DFT results

DFT-r2SCAN gives the (110) surface of TaP (space group I41md) a surface energy of 2.47 J/m².